Computed values

gas-phase dissociative ionization e⁻ + BH2Me → BH2⁺ + CH3 + 2 e⁻; PBE0-D3(BJ)//ωB97X-D3(BJ) (remark: not checked against measurements); thermochemical threshold energy at 0 K: 12.85 eV
amorphous InGaZnO4, Ga atom (bonded to 4 O; 3.93 Å from the defect) at interstitial H (charge -1; as H on metal; nearest metals Zn at 1.7 Å, Zn at 1.7 Å, Ga at 2.8 Å, Zn at 3.4 Å and Ga at 3.5 Å); DFT (r2SCAN) (remark: such values missed their lab check; a learned potential made the glass; usually not the lowest form at this charge; includes a lasting rearrangement of the glass); quadrupole coupling C_Q of ⁷¹Ga: -14.3 MHz; field-gradient asymmetry η: 0.67
gas-phase formation of the bare Ru⁺ ion via e⁻ + Ru(N<sub>2</sub>) → Ru⁺ + N<sub>2</sub> + 2e⁻; ωB97M-V//ωB97X-D3(BJ) (remark: not checked against measurements; an atom's spin-orbit lowering may be too small); thermochemical threshold energy at 0 K: 7.46 eV
α-cristobalite SiO<sub>2</sub>(101) slab with single (Q3) silanols at a coverage of 4.9 nm⁻², In atom (bonded to 3 C, and to O of the surface) of intact adsorbed InEt3, surface coverage 0.61 nm⁻²; r²SCAN on r²SCAN+rVV10 geometries; Bader charge of In (ground state): 1.22 e; Bader charge of In (with the core hole, counting its charge): 1.57 e; adsorbate's gain of Bader electrons with the core hole (which overstates the charge transfer): 0.08
hydroxylated monoclinic HfO<sub>2</sub> (-111) facet with 2.3 terminal OH and 2.3 μ-OH groups per nm², surface O atom (bonded to 3 Hf, and to Zr of the adsorbate; 1.2 Å below the adsorbate-free surface's top heavy atom) beside reacted ZrCl4 (split into Cl3Zr (on Hf and O) and Cl (on Hf)), surface coverage 0.76 nm⁻²; r²SCAN on r²SCAN+rVV10 geometries (remark: other products may be lower); Bader charge of O (ground state): -1.36 e; Bader charge of O (with the core hole, counting its charge): -0.84 e
one Co atom on free-standing monolayer 1H-MoTe2 with two Te vacancies, one in each face and as close as they can be; rev-vdW-DF2 on r²SCAN+rVV10 geometries (remark: not checked against measurements; assumes that the spin changes freely; leaving the opening costs more); barrier to pass through the sheet from where it lands: 0.10 eV
Rh in Fm-3m, (111)-oriented single crystal, current direction [10-1], completely diffuse boundary scattering at the surfaces; r²SCAN + a Boltzmann size-effect model (remark: not checked against measurements); square-wire resistivity at 295 K (5 nm wide): 9.97 μΩ cm; square-wire resistivity at 295 K (10 nm wide): 7.26 μΩ cm; square-wire resistivity at 295 K (20 nm wide): 5.85 μΩ cm
the reaction CC(O)O* → CCO* + O* on Cu(111); harmonic transition-state theory on r²SCAN+rVV10//rev-vdW-DF2 (remark: the same calculation in rev-vdW-DF2 missed its lab check on barriers); log10 of the forward rate constant in s⁻¹ (200 °C): 10.6; log10 of the forward rate constant in s⁻¹ (300 °C): 11.0; log10 of the forward rate constant in s⁻¹ (400 °C): 11.3; log10 of the backward rate constant in s⁻¹ (300 °C, per site at unit coverages): 1.3
Al(N(CH3)2)2(dmap) adsorbed on Al/Ni-terminated NiAl(110), dmap: 1-dimethylamino-2-propoxide; rev-vdW-DF2 (remark: this method missed its lab check on binding energies); harmonic free energy of adsorption at 10 Pa (200 °C): -0.81 eV; harmonic free energy of adsorption at 10 Pa (300 °C): -0.46 eV; harmonic free energy of adsorption at 10 Pa (400 °C): -0.12 eV
bare ruthenium(0001), pentakis(dimethylamido)tantalum adsorbed on a full inhibitor layer of (dimethylamino)trimethylsilane (bound by SiMe3(NMe2) → SiC5H14N* + ½ H2; 1.9 per nm²), less one molecule per cell,, 1.57 nm² supercell; optB88-vdW//r²SCAN+rVV10 (remark: not checked against measurements); molecular adsorption energy (negative if bound): -1.56 eV
4H-SiC, Si-on-C antisite neighboring a C self-interstitial, 4H polytype, charge 0, on the C site with 4 Si at 1.89 Å, atom: C with 1 C at 1.49 Å and 3 Si at 1.77 to 1.86 Å, part of the defect; r²SCAN ΔSCF (remark: such values missed their lab check); initial-state part of the C 1s shift (relative to the mean over C's sites in the perfect crystal): -0.24 eV
gas-phase reaction Bi(NMe2)2 → Bi(NMe2) + NMe2; ωB97M-V//PBE0-D3(BJ) (remark: not checked against measurements; a ground state's spin is unsure); bond dissociation enthalpy at 298 K: 132.2 kJ/mol; Gibbs energy of reaction at 298 K and 1 bar: 77 kJ/mol; Gibbs energy of reaction at 500 K and 1 bar: 39 kJ/mol; Gibbs energy of reaction at 700 K and 1 bar: 1 kJ/mol
Al–CH<sub>3</sub>CH(CH<sub>2</sub>)CH<sub>3</sub> bond cleavage in Al(CH<sub>3</sub>CH(CH<sub>2</sub>)CH<sub>3</sub>)* to give Al* + CH<sub>3</sub>CH(CH<sub>2</sub>)CH<sub>3</sub>* on the Al-terminated (110) surface of Al<sub>3</sub>Ti; rev-vdW-DF2 (remark: this method puts whole depositions too far uphill); reaction energy (each species adsorbed separately): 0.52 eV
V<sub>2</sub>N in P-31m, W diffusion via vacancies, on the V sublattice, in a pair with one V vacancy; PBEsol on r²SCAN geometries (remark: the same calculation in r2SCAN missed its lab check; a lower path may be missing); activation energy of diffusion at a fixed vacancy concentration: 3.16 eV
otherwise H-terminated Ge(001)-(2×1), reaction SiH3Cl(g) → SiH3* + Cl* (dissociative adsorption) at the two atoms of one dimer (bare Ge and bare Ge), 2.56 nm² surface cell; transition-state theory on r²SCAN+rVV10 (remark: this method missed its lab check on barriers); log10 of the rate of crossing the barrier in s⁻¹ (from the gas at 1 Torr, per free site, 300 °C): 1.5; log10 of the rate of crossing the barrier in s⁻¹ (from the gas at 1 Torr, per free site, 400 °C): 1.6; log10 of the rate of crossing the barrier in s⁻¹ (from the gas at 1 Torr, per free site, 500 °C): 1.7; log10 of the rate constant of crossing the barrier in s⁻¹ (from the adsorbed state, 300 °C): 8.7; log10 of the rate constant of crossing the barrier in s⁻¹ (from the adsorbed state, 400 °C): 9.2; log10 of the rate constant of crossing the barrier in s⁻¹ (from the adsorbed state, 500 °C): 9.5
the Σ59 (3 3 10)[1-10] symmetric tilt grain boundary in bcc Mo; r²SCAN + Landauer transport (remark: this method missed its lab check; may not be converged); specific resistance: 0.934 fΩ m²; mean electron reflection probability: 53.4 %; Landauer conductance per area: 0.5715 ×10¹⁵ S/m²
tetragonal (P4mm) PbTiO<sub>3</sub>(001) sandwiched between short-circuited Rh(001) electrodes, 17 cation planes thick, ending in PbO, fcc Rh strained to fit the film, abrupt single-domain model, planes counted from the interface that the polarization points away from; r²SCAN+rVV10 (remark: not checked against measurements); density of states at the Fermi level in cation plane 13: 6.5e-05 per eV per cation; density of states at the Fermi level in cation plane 14: 0.0012 per eV per cation; density of states at the Fermi level in cation plane 15: 0.0029 per eV per cation; density of states at the Fermi level in cation plane 16: 0.021 per eV per cation; density of states at the Fermi level in cation plane 17: 0.11 per eV per cation
alpha-BeO, P substituting for Be, direction-averaged, q = +3, n<sub>def</sub> = 1e20 cm⁻³, carrier-phonon scattering not included; HSE06 (partly with r²SCAN force constants) + T-matrix and Boltzmann transport (remark: the same calculation in r2SCAN missed its lab check on dopants that give free carriers; the defect's scattering is probably a little low; from a small supercell, whose images affect the defect strongly; the force constants are rough); lattice thermal conductivity at 300 K (with only the defect's force-constant change): 167 W/(m K)
(212) twin boundary in rutile TiO2; hybrid DFT (HSE06) (remark: not checked against measurements; may depend on the cell's size); grain boundary energy: 0.882 J/m²
La<sub>3</sub>Ta<sub>2</sub>N<sub>6</sub> in I4/mmm, cell and coordinates from the r²SCAN meta-GGA; LAK + Boltzmann transport with a constant mean free path (remark: the same calculation in r2SCAN missed its lab check; so anisotropic that a polycrystal's value can lie far from the mean; numerically unsure, as it hardly conducts in one direction); apparent carrier density from the size of the mean Hall coefficient at 295 K: 0.249 ×10²² cm⁻³
2H-AlN, vanadium substituting for Al; hybrid DFT (HSE06); distance from the V atom to its nearest neighbour, N (charge -1): 2.04 Å; displacement of the V atom from the lattice site (charge -1): 0.07 Å
gas-phase reaction MoCl<sub>4</sub> + N<sub>2</sub>H<sub>4</sub> → Mo(NH<sub>2</sub>NH)Cl<sub>3</sub> + HCl; CCSD(T)//ωB97X-D3(BJ) (remark: the same calculation in ωB97M-V missed its lab check on transition metals' reaction enthalpies); reaction enthalpy at 298 K: -17.0 kJ/mol
gas-phase dissociation TeH(OSiMe3)⁻ → Te(OSiMe3) + H⁻; ωB97M-V//ωB97X-D3(BJ) (remark: not checked against measurements); dissociation energy at 0 K: 2.86 eV
β-Si3N4 in P63/m, Ge on Si's site next to a vacancy of N, on the N site with 3 Si neighbours at a mean 1.73 Å, net spin 1 μB at charge 0 and 0 μB at charge -1, in a metastable form at charge -1; HISS + one-dimensional multiphonon theory with HSE06 coupling (remark: depends on where the coupling is taken; such values missed their lab check badly, and real capture can be far faster); direct multiphonon capture cross-section at 300 K (electron capture at charge 0): 5.9e-22 cm²
a-InGaZnO (In:Ga:Zn = 4:1:1), O atom (neighbours Ga at 1.85 Å (which has 5 O), In at 2.05 Å (5 O), In at 2.05 Å (4 O)), pristine structure from quench run 2; HSE06 ΔSCF on r²SCAN geometries (remark: not checked against measurements; a learned potential made the glass); core-level O 1s binding-energy shift (relative to its element's mean in the defect-free film): 0.33 eV
gas-phase reaction NbCl → Nb + Cl; r²SCAN-D4//PBE0-D3(BJ) (remark: not checked against measurements; spin-orbit coupling is treated only roughly); bond dissociation enthalpy at 298 K: 434.5 kJ/mol
bare tungsten(110), MoO2Cl2 adsorbed, 1.13 nm² supercell; r²SCAN+rVV10 (remark: the adsorbed molecule has a nearly broken bond); change in the cell's dipole moment on adsorption (positive if its positive end points outward): 0.14 e Å; change in work function on adsorption: -0.24 eV; zero-point correction to the adsorption energy: 0.00 eV; harmonic entropy of adsorption (250 °C, 1 bar): -193 J/(mol K)
amorphous In-Ga-Zn oxide (In:Ga:Zn = 2:3:1), Ga atom (with a share of the trapped electrons; neighbours O at 1.91, 1.98, 1.98 and 2.03 Å; nearest metal In at 2.83 Å; 3.22 Å from the defect) at interstitial H (charge -1; as a hydroxyl; nearest metals Ga at 2.5 Å, Ga at 2.6 Å, Ga at 2.6 Å, In at 2.9 Å and In at 2.9 Å); DFT (r2SCAN) (remark: not checked against measurements; a learned potential made the glass; it may ionize in a larger cell; metals trap two of the electrons, and in HSE06 such forms are almost never as stable as charge +1; without the cell's charged background, about 0.2 eV higher per unit of positive charge; with the core hole its sign may differ); initial-state Ga 1s binding-energy shift (relative to its element's mean in the defect-free film): 0.18 eV; initial-state Ga 1s binding-energy shift (relative to the same atom without the defect): 0.01 eV
fluorinated α-Al<sub>2</sub>O<sub>3</sub>(0001) with 15.3 F/nm², reaction Al(hfac)2* + F* + Hhfac(g) → Al(hfac)3* + HF(g) at a top Al atom (originally bonded to 3 O and 3 F), 1.37 nm² surface cell; HSE06-D3(BJ)//r²SCAN+rVV10 (remark: not checked against measurements); reaction energy of the ligand's uptake: 0.32 eV
the aqueous oxidation of the Ge-H bond of GeH(GeH3)(OH)-H (a cluster model of germanium) by peracetic acid, 3 further explicit waters, etchant at 1 mol/L, one-step oxidation; LC-ωPBE-D3(BJ)/SMD//B3LYP-D4 (remark: this method missed its lab check); Gibbs energy of the reactant complex relative to the separated reactants (25 °C): 18.1 kJ/mol; Gibbs energy of the transition state relative to the separated reactants (Ge-O forms, H-O forms, Ge-H breaks, O-O breaks and 2 H transfers, 25 °C): 143.9 kJ/mol; Gibbs energy of the product complex relative to the separated reactants (25 °C): -366.0 kJ/mol
otherwise clean Si0.5Ge0.5(001)-2×1, strained to the lattice of Si (−2.0%), reaction H* + H* → H2(g) (recombinative desorption) at the two atoms of one dimer (Si-H and Si-H), 2.36 nm² cell; HSE06-D3(BJ)//r²SCAN+rVV10 (remark: not checked against measurements; one random arrangement of the alloy); reaction energy (to the separated products): 1.94 eV; reaction energy (to the adsorbed products, before desorption): 1.85 eV; desorption energy of the gaseous product: 0.10 eV
amorphous In<sub>2</sub>O<sub>3</sub>, In atom (neighbours O at 2.05, 2.10, 2.16 and 2.27 Å; nearest metal In at 3.13 Å; 2.23 Å from the defect) with the most spin in its sphere at an O vacancy (charge +1; the missing O was bonded to 4 In; nearest metals In at 1.9 Å, In at 2.2 Å, In at 2.3 Å, In at 2.6 Å and In at 3.6 Å); DFT (r2SCAN) (remark: not checked against measurements; a learned potential made the glass; it may ionize in a larger cell; this method's Ga and In couplings were 30 to 70% too small in two measured radicals; the isotropic part lacks core polarization; this form is never the stable one in HSE06); isotropic ¹¹⁵In hyperfine coupling: 2028 MHz; principal ¹¹⁵In hyperfine value (smallest in size): 1957 MHz; principal ¹¹⁵In hyperfine value (middle in size): 1959 MHz; principal ¹¹⁵In hyperfine value (largest in size): 2167 MHz